First-principles data

PET-OMat-S (machine-learned potential) gives a 2D sheet of MoSe4W (uniaxial strain of +1.6% parallel to the shortest primitive vector) (remark: without LO-TO splitting) an ω_max(Γ) of 330 cm^-1.
MACE-MPA-0 (machine-learned potential) predicts that AlP3Sb2 in P-6m2 (remark: without LO-TO splitting) has an ω_max(Γ) of 303 cm^-1.
PBEsol gives AlGa3N4 in P-43m (keeping the Sc3AlN4 lattice) (remark: without LO-TO splitting) an ω_max(Γ) of 560 cm^-1.
PBEsol predicts that Cr3Si-type trimolybdenum silicide (remark: without LO-TO splitting) has an ω_max(Γ) of 340 cm^-1.